At the r2SCAN+rVV10 level, CsMgBr3 (P63/mmc) shows a B/G of 2.23, a longitudinal wave velocity of 2.66 km s⁻¹, a sound velocity v_T (shear mode) of 1.41 km s⁻¹, an average speed of sound of 1.57 km s⁻¹, a T_D of 148 K and a minimum phonon thermal conductivity of 0.30 W/m·K.
At the r2SCAN level, CuCo4GaS8 (F-43m) shows a B/G of 1.82, a longitudinal wave velocity of 6.57 km s⁻¹, a sound velocity v_T (shear mode) of 3.70 km s⁻¹, an average speed of sound of 4.12 km s⁻¹, a T_D of 492 K and a minimum phonon thermal conductivity of 1.3 W/m·K.